Crystal, Symmetry, Functional, Result
Cu3Cr(PO4)4, "Pm, monoclinic", r2SCAN shifted to the HSE06 gap, "n(589 nm) at 7° from the a axis 2.00; n (E ∥ b, λ = 589 nm) 2.83; index of refraction at 589 nm almost perpendicular to the ab-plane 3.13"
La(CN2)F, "Cmcm, orthorhombic", r2SCAN shifted to the HSE06 gap, "n (E ∥ a, λ = 589 nm) 1.85; n (E ∥ b, λ = 589 nm) 2.32; index of refraction for c-polarized light (589 nm) 1.95"
Sr3Mg2Cu2Sb4, "P-3m1, trigonal", r2SCAN+rVV10 shifted to the HSE06 gap, ordinary index n_o at 589 nm (E ⊥ c) 4.05; index of refraction for c-polarized light (589 nm) 3.64
C6H5O3N, "P21/m, monoclinic", r2SCAN+rVV10 shifted to the HSE06 gap, "n (E ∥ b, λ = 589 nm) 1.49; index of refraction for c-polarized light (589 nm) 1.97; n(589 nm) for E ⊥ bc 2.09"